PBE+D3(BJ) gives ordered TaReS2.5Se1.5 in Pm, no. 6 a density ρ of 8.416 g/cm3, a mean distance to the closest neighbouring atom of 2.435 Å, a lattice constant a of 5.583 Å, a unit-cell parameter b of 3.226 Å, a unit-cell edge length c of 12.40 Å and an angle between the a and c axes of the conventional cell of 90.08 degrees. DFT (PBEsol) predicts that ordered Mg0.5Hg0.5Se0.75Te0.25 in Pm, no. 6 has a density ρ of 5.830 g/cm3, a mean distance to the closest neighbouring atom of 2.635 Å, a lattice constant a of 7.038 Å, a unit-cell parameter b of 4.369 Å, a unit-cell edge length c of 7.543 Å and an angle between the a and c axes of the conventional cell of 90.00 degrees. DFT (PBE) predicts that Cu3Te2 in P4mm, no. 99 (+1.5% (001) biaxial strain) has a mean density of states in a window of roughly ±0.2 eV centred on E_F of 0.410 states/eV per atom. PBE+D3(BJ) gives BiSb3Se6 in R3m, no. 160 (+1.5% shear deformation between [1-100] and [0001]) a mean distance to the closest neighbouring atom of 2.844 Å, a shortest bond length from Se to its first coordination sphere of 2.798 Å and a first-shell Se bond distance (max.) of 3.060 Å.